Calculated properties

PoAlGaO4 (I-4m2) | SCAN+rVV10 | formation energy: -1.89 eV per atom
CaAu2Sn2 (I4/mmm) | HISS | average volume per atom: 24.5 Å^3/atom
Ca3VO4 (P2/c) | HISS (remark: doubtful) | hole effective mass mh* harmonically averaged over directions: 3.924 m_e
Li3YSc2S3Te3 (P31m) | HISS | calculated energy band gap: 2.40 eV
WTaTe4 (R3m) | rVV10 | density of electronic states g(E) within roughly 0.2 eV on either side of the Fermi level: 0.543 states/eV per atom
LaGaO3 (P63/mmc) | GGA-PBEsol | lowest ω_opt(Γ) (< 0 if imaginary): 68.13 1/cm | mean clamped-ion dielectric constant: 4.506 | polarization-averaged long-wavelength refractive index: 2.123 | Δn (ne − no): -0.018
Hf2Se4BrCl3 (P1) | r2SCAN+D3(BJ) | hole effective mass mh* harmonically averaged over directions: 3.023 m_e | largest normal-mode wavenumber at the simulation cell's Brillouin-zone center: 320.0 1/cm | mixing energy relative to HfSe2Cl2 and HfSe2Br2 in the P-1 structure: 0.945 meV/atom
CrRh4 (I4/m) | rev-vdW-DF2 | calculated energy band gap: 0.00 eV